First-principles data

formula; symmetry; case; theory; result
hexagonal GaN; P6₃mc; yttrium replacing gallium at the prismatic stacking fault on the (112̄0) plane, with a shift of 1/2[1-101], charge 0; r2SCAN; "QTAIM charge of Y in the site adjacent to the fault plane 2.02 e; shortest interatomic distance from Y at the site adjacent to the fault plane (closest site) 2.18 angstrom; Bader charge of Y far from the fault 2.00 e; nearest-neighbor distance of Y far from the fault 2.181 angstrom; relaxation volume at a bulk-like site far from the fault plane 11.5 Å³"
cubic Y2O3; Ia-3; Sn on Y's site, charge -1, on the Y site with 6 O at 2.28 Å, atom: Y with 6 O at 2.17 to 2.39 Å, 3.6 Å from the defect; r2SCAN; "ground-state q_Bader(Y) 2.19 e; change in Y Bader charge relative to the perfect crystal -0.01 e"
one Y atom on free-standing monolayer h-BN with a six-atom hole (one ring); -; where it lands; r2SCAN+rVV10; "Bader charge of Y 2.04 e; Hirshfeld magnetic moment of Y 0.26 Bohr magnetons; total magnetic moment 1 Bohr magnetons; shortest yttrium–nitrogen distance 2.65 angstrom; shortest yttrium–boron distance 2.94 angstrom"
single Y atom on freestanding 1H-MoS₂ monolayer with one S vacancy in the top S layer; -; where it lands from above; r2SCAN+rVV10; "Bader charge of Y 1.62 e; Hirshfeld magnetic moment of Y 0.19 Bohr magnetons; total magnetic moment 1 Bohr magnetons; shortest yttrium–molybdenum distance 2.91 angstrom; shortest yttrium–sulfur distance 2.91 angstrom"